Calculated properties

Calculations on the silicon self-interstitial paired with substitutional bismuth in c-Si (charge 0, spin 1/2, about Cs symmetry, nucleus: Si with 4 Si at 2.33 to 2.41 Å, 3.22 Å from the atom with the most spin, mean of 2 alike) with r2SCAN on HSE06 geometries (remark: the isotropic part lacks core polarization) yield an isotropic ²⁹Si hyperfine coupling a of -21.5 MHz and an axial ²⁹Si hyperfine coupling b (A∥ = a + 2b) of -0.89 MHz.
Calculations on a substitutional magnesium impurity at the silicon site paired with a carbon-on-silicon antisite defect in 4H-SiC (4H polytype, charge +1, spin 3/2, on the hexagonal site of Si and the quasi-cubic site of Si, about Cs symmetry, nucleus: Si with 4 C at 1.87 to 1.88 Å, 1.87 Å from the atom with the most spin) with r2SCAN on HSE06 geometries (remark: the isotropic part lacks core polarization) yield an isotropic ²⁹Si hyperfine coupling a of 10.5 MHz and an axial ²⁹Si hyperfine coupling b (A∥ = a + 2b) of 0.21 MHz.
Calculations on a substitutional titanium impurity at the silicon site paired with a silicon-on-nitrogen antisite defect in beta-Si3N4 (charge +3, spin 1, on the N site with 3 Si at a mean 1.74 Å, about Cs symmetry, nucleus: Si with 4 N at 1.72 to 1.80 Å, 3.67 Å from the atom with the most spin, mean of 2 alike) with PBEsol on HSE06 geometries (remark: the isotropic part lacks core polarization) yield an isotropic ²⁹Si hyperfine coupling a of -4.20 MHz and an axial ²⁹Si hyperfine coupling b (A∥ = a + 2b) of -0.45 MHz.